DFT results

HSE06 on r2SCAN geometries run on CdS in F-43m, fully relaxed (111)[1-10] shear deformation (remark: on a coarse k-mesh that may miss the band edges) finished: band gap (at r2SCAN's highest stress) = 1.69 eV
one-shot HSE06 on r2SCAN+rVV10 orbitals and geometries run on substrate-free Hf0.5Zr0.5O2 film 3 cation layers thick, cut parallel to the (101) plane of the tetragonal P42/nmc crystal, indices based on a 3.6 × 3.6 × 5.2 Å unit cell, layered Hf/Zr ordering, 4 adsorbed H2O per face, 45 Å² surface cell (remark: the same calculation in r2SCAN+rVV10 missed its lab check; the bare film is only metastable; it may have no barrier to the lower form; only metastable) finished: energy change from the bare film (per H2O taken up, negative if favorable) = -0.956 eV
LAK on r2SCAN geometries run on a-InZnO (In:Zn = 1:5), Zn atom (bonded to 4 O; 3.77 Å from the defect) at an O vacancy (charge +2; the missing O was bonded to 1 In and 3 Zn; nearest metals Zn at 1.7 Å, Zn at 1.9 Å, Zn at 2.5 Å, In at 2.7 Å and Zn at 3.3 Å) (remark: such values missed their lab check; a learned potential made the glass; includes a lasting rearrangement of the glass) finished: quadrupole coupling C_Q of ⁶⁷Zn = -22.4 MHz
HSE06 hybrid DFT run on h-BN, boron-site magnesium next to nitrogen-site carbon (Mg(B)–C(N)), at the measured lattice, charge +1, spin 1/2, about Cs symmetry, nucleus: N with 2 B at 1.44 Å and 1 Mg at 2.01 Å, with the most spin, mean of 2 alike finished: net p spin on the atom (in its PAW sphere) = 0.342 electrons